Simulation summary

r2SCAN predicts that a Zn atom (bonded to 4 O; to 5 O without the defect; 3.71 Å from the defect) at an O vacancy (charge +2; the missing O was bonded to 1 In and 3 Zn; nearest metals Zn at 2.1 Å, In at 2.2 Å, Zn at 2.3 Å, Zn at 2.4 Å and In at 3.4 Å) in a-In-Zn-O (cation ratio In:Zn = 1:3) (remark: not checked against measurements; a learned potential made the glass; includes a lasting rearrangement of the glass; without the cell's charged background, about 0.2 eV higher per unit of positive charge; with the core hole its sign may differ) has an initial-state zinc 1s core-electron binding energy minus its mean value in the film without defects of -0.03 eV and an initial-state Zn 1s core-level shift (CLS) from the same atom's binding energy in the pristine structure of 0.45 eV.
r2SCAN predicts that a Zn atom (bonded to 4 O; 2.54 Å from the defect) at interstitial H (charge -1; as H on metal; nearest metals Ga at 1.5 Å, Zn at 2.5 Å, In at 2.6 Å, Zn at 2.9 Å and In at 3.3 Å) in InGaZnO4 (amorphous, quench rate = 270 K/ps) (remark: not checked against measurements; a learned potential made the glass; usually not the lowest form at this charge; without the cell's charged background, about 0.2 eV higher per unit of positive charge; with the core hole its sign may differ) has an initial-state zinc 1s core-electron binding energy minus its mean value in the film without defects of -0.56 eV and an initial-state Zn 1s core-level shift (CLS) from the same atom's binding energy in the pristine structure of -0.64 eV.
r2SCAN predicts that a Zn atom (bonded to 4 O; 3.56 Å from the defect) at interstitial H (charge +1; as a hydroxyl; nearest metals Ga at 2.3 Å, Zn at 2.4 Å, Ga at 2.5 Å, Ga at 2.9 Å and In at 3.3 Å) in amorphous In-Ga-Zn oxide (In:Ga:Zn = 2:1:2) (remark: not checked against measurements; a learned potential made the glass; includes a lasting rearrangement of the glass; without the cell's charged background, about 0.2 eV higher per unit of positive charge; with the core hole its sign may differ) has an initial-state zinc 1s core-electron binding energy minus its mean value in the film without defects of 0.25 eV and an initial-state Zn 1s core-level shift (CLS) from the same atom's binding energy in the pristine structure of -0.01 eV.
r2SCAN gives a Zn atom (bonded to 5 O; 3.56 Å from the defect) at an O vacancy (charge 0; the missing O was bonded to 2 In, 1 Ga and 1 Zn; nearest metals Ga at 1.5 Å, In at 1.9 Å, Zn at 2.0 Å, In at 2.6 Å and Ga at 3.0 Å) in amorphous 3:1:2 indium-gallium-zinc oxide (remark: not checked against measurements; a learned potential made the glass; with the core hole its sign may differ) an initial-state zinc 1s core-electron binding energy minus its mean value in the film without defects of -0.09 eV and an initial-state Zn 1s core-level shift (CLS) from the same atom's binding energy in the pristine structure of -0.03 eV.